{"formula": "adsorbed Bi monomer at a type-B step (triangular microfacet) on Pt(111)", "xc": "transition-state theory on RPBE with PBEsol's prefactor", "remark": "the same calculation in r2SCAN+rVV10 missed its lab check on barriers", "terrace diffusion hop rate per path at 25 °C [s⁻¹]": 1.6e+08, "terrace diffusion hop rate per path at 100 °C [s⁻¹]": 1e+09, "terrace diffusion hop rate per path at 250 °C [s⁻¹]": 8.7e+09, "terrace diffusion hop rate per path at 400 °C [s⁻¹]": 2.8e+10}
{"formula": "amorphous Ga-Zn mixed oxide with a molar Ga-to-Zn ratio of 1:2", "case": "O atom (bonded to 1 Ga and 2 Zn; 1.84 Å from the defect) at interstitial H (charge +1; as a hydroxyl; nearest metals Zn at 2.4 Å, Zn at 2.4 Å, Zn at 2.4 Å, Ga at 2.6 Å and Zn at 2.8 Å)", "xc": "HSE06 on r2SCAN geometries", "remark": "such values missed their lab check; a learned potential made the glass; includes a lasting rearrangement of the glass; the sign means little, as η is near 1", "¹⁷O QCC (C_Q) [MHz]": 2.33}
{"formula": "aqueous-phase [Co(CH2N5)(CH3N5)(OH)(H2O)3]+", "case": "octahedral, singlet, ligand bound by 2 ring N, protonated at ring N; ligand, in any protonation state: 5-aminotetrazolate", "xc": "ωB97M-V/SMD//B3LYP-D4 with no outer waters", "E(HOMO) [eV]": -8.908, "ε_LUMO (orbital may be diffuse) [eV]": -0.160, "continuum solvation free energy ΔG_solv [kJ mol⁻¹]": -347.6, "dipole moment (origin at the center of mass) [D]": 13.20}
{"formula": "non-crystalline TeO2", "case": "reaction Te-O + NH3 → Te-NH2 + H-O of one molecule with one Te-O bond, 3 typical bonds, averaged", "xc": "rev-vdW-DF2 on r2SCAN+rVV10 geometries", "remark": "barely checked against measurements; a learned potential made the glass; probably about 0.2 eV too low, to judge by coupled cluster on molecules; many such bonds gave no path; at some sites the attacked bond doesn't fully break; at some sites a higher saddle may lie on the way", "TS energy (relative to the isolated molecule and bare glass) [eV]": 1.64}
{"formula": "inward diffusion of C at the Si-terminated MnP-type RhSi(011) surface", "case": "axes b < a < c, 1.3 C atoms/nm², from its most stable site on the surface to that up to 2.15 Å deep", "xc": "rev-vdW-DF2", "remark": "not checked against measurements; a lower route may have been missed", "effective barrier for the overall process, ZPE not included [eV]": 1.53, "change in the energy barrier on including zero-point energy [eV]": -0.03, "prefactor of the rate constant at 300 °C [s⁻¹]": 6.9e+12}
{"formula": "N-vacancy defect near the interface between Al2O3 and Al0.25Ga0.75N(0001)", "case": "in Al0.25Ga0.75N, 6.1 Å from interface 2 (Al0.25Ga0.75N (000-1), N face, against Al2O3), 4 Ga neighbours", "xc": "HISS", "remark": "one site in one model; not converged with the cell's size; the same calculation in HSE06 missed its lab check", "+3/+1 CTL relative to the Al0.25Ga0.75N VBM [eV]": 1.43}
{"formula": "PtAl2", "sg": "Fm-3m", "case": "Be incorporated on the Pt sublattice (Be_Pt)", "xc": "PBEsol on r2SCAN geometries", "remark": "not checked against measurements", "dissolution energy of Be with elemental bulk Be and Pt as reference states [eV]": 2.71}
{"formula": "monoclinic Ga2O3", "case": "S-vacancy pair (S_O–v_Ga), Ga site: 4-fold O coordination, mean distance 1.84 Å, O site: 3-fold Ga coordination, mean distance 1.91 Å, net moment 0 μB (q = -1) and 1 μB (q = -2), metastable geometry for q = -1", "xc": "HISS", "remark": "the same atoms are lower as another defect; a lower electronic state was found; one charge is never the lowest (negative U); one vibration describes it poorly; from an extrapolated curve; such values missed their lab check", "Huang–Rhys factor in charge state -2, starting from the geometry of charge state -1": 88}
{"formula": "bimolecular gas-phase abstraction step O + Si(CH3)4 → Si(CH2)(CH3)3 + OH", "xc": "transition-state theory with Eckart tunneling on ωB97M-V//ωB97X-D3(BJ)", "log10 of the reaction efficiency k/k_coll at 100 °C in the high-pressure limit": -3.9, "log10 of the reaction efficiency k/k_coll at 200 °C in the high-pressure limit": -3.6, "log10 of the reaction efficiency k/k_coll at 300 °C in the high-pressure limit": -3.3, "log10 of the reaction efficiency k/k_coll at 400 °C in the high-pressure limit": -3.1}
{"formula": "gaseous MgCp(OtBu)", "case": "name: (tert-butoxo)(cyclopentadienyl)magnesium", "xc": "G0W0@ωB97X-D3(BJ)//ωB97X-D3(BJ)", "remark": "not checked against measurements", "ionization energy of occupied level 14, counted from the highest, degenerate levels grouped [eV]": 18.2, "ionization energy of occupied level 15, counted from the highest, degenerate levels grouped [eV]": 21.9, "ionization energy of occupied level 16, counted from the highest, degenerate levels grouped [eV]": 22.6, "ionization energy of occupied level 17, counted from the highest, degenerate levels grouped [eV]": 24.1, "ionization energy of occupied level 18, counted from the highest, degenerate levels grouped [eV]": 27.1, "ionization energy of occupied level 19, counted from the highest, degenerate levels grouped [eV]": 29.1}
{"formula": "rutile SnO2", "case": "Co incorporated on the Sn sublattice (Co_Sn), most favourable atomic arrangement for each defect charge", "xc": "DD-r2SCAN", "remark": "the spin is unsure; the supercell may bias an open shell's anisotropy; not checked against measurements", "min eig(Pij), elastic dipole tensor, q = +1, EF − E_VBM = 0 (positive for expansion) [eV]": -16.4, "median eigenvalue of Pij for q = +1 and EF = Ev (positive = lattice expansion) [eV]": -15.4, "highest principal component of the elastic dipole tensor, P_max (charge state +1, Fermi level at the valence band maximum, positive for expansion of the host) [eV]": -11.2}
{"formula": "gas-phase conversion of GeCl(NH2)3 to Ge(NH2)4 via protonolysis by NH3 with release of HCl", "xc": "PBE0-D3(BJ)//ωB97X-D3(BJ)", "enthalpy change of the reaction at 298 K [kJ mol⁻¹]": 66.8}
{"formula": "otherwise clean GaAs(110)", "case": "reaction H* + H* → H2(g) (recombinative desorption) at two top atoms that face each other across a trough (Ga-H and As-H), 1.35 nm² cell", "xc": "r2SCAN+rVV10", "remark": "not checked against measurements", "ΔE to the non-interacting products (reaction energy) [eV]": -0.20, "ΔE_rxn (adsorbed products, before desorption) [eV]": -0.28, "desorption energy of the volatile product [eV]": 0.08}
{"formula": "a single H adatom on Rh(100)", "xc": "RPBE", "remark": "not checked against measurements", "adsorption energy relative to the free atom (negative = bound) [eV]": -2.666}
{"formula": "α-cristobalite SiO2(101) with 4.9 single silanols per nm²", "case": "band of the O-H stretch of hydrogen-bonded OH bonded to Si (one mode per cell) at the reacting site before the step O-HfCl2(OH)* + H2O → O-HfCl(OH)2* + HCl (earlier: HfCl4 binds at O-H and loses Cl as HCl, then H2O replaces the grafted group's Cl with OH, releasing HCl), 1.6 nm² cell", "xc": "PBEsol", "remark": "not checked against measurements; rough, from few k-points", "absolute IR intensity A per cell (E ∥ surface, both directions summed) [km/mol]": 1700}
{"formula": "CH4 on Si-terminated CoSi2(111) with 5.4 preadsorbed CH3 per nm²", "case": "A = 1.12 nm²", "xc": "RPBE//rev-vdW-DF2", "remark": "the same calculation in rev-vdW-DF2 missed its lab check on clean surfaces; the surface itself rearranges", "ΔE_ads (negative for stable adsorption) [eV]": 0.09, "E_ads − E_ads(clean surface), positive if weaker [eV]": 0.04}